Simulation summary

Mo$_2$Mg$_3$F$_{12}$ (space group P$\bar{4}$2$_1$m) | r²SCAN | ΔE$_f$: -3.21 eV atom⁻¹
Al$_3$Ga$_5$PtO$_{14}$ (space group P1) | r²SCAN | ΔE$_f$: -2.26 eV atom⁻¹
NiCu$_{16}$Ca$_7$O$_{32}$ (space group C2) | r²SCAN+U | ΔE$_f$: -1.38 eV atom⁻¹
Hg$_{14}$Ra$_{21}$Sb$_4$ (space group Fmmm) | r²SCAN+rVV10 | ΔE$_f$: -0.62 eV atom⁻¹
Ni$_7$Nb$_2$ (space group C2/m) | r²SCAN | ΔE$_f$: -0.22 eV atom⁻¹
Sr$_5$O$_4$ (space group P4/nmm) | r²SCAN+rVV10 | ΔE$_f$: -2.64 eV atom⁻¹
GaNi$_4$Ca (space group Cmmm) | r²SCAN | ΔE$_f$: -0.28 eV atom⁻¹
AlV2O4 (space group Pmma) | r²SCAN+U | ΔE$_f$: -2.75 eV atom⁻¹
W2NiPt3 (space group Pmmn) | r²SCAN | ΔE$_f$: -0.25 eV atom⁻¹
Pa$_2$ThTe$_9$ (space group P$\bar{1}$) | optB86b-vdW | ΔE$_f$: -0.83 eV atom⁻¹
Ba$_3$CuP$_8$F$_{48}$ (space group Amm2) | HSE06+D3 | ΔE$_f$: -2.91 eV atom⁻¹
Cm$_3$O (space group P$\bar{3}$m1) | r²SCAN | ΔE$_f$: -1.38 eV atom⁻¹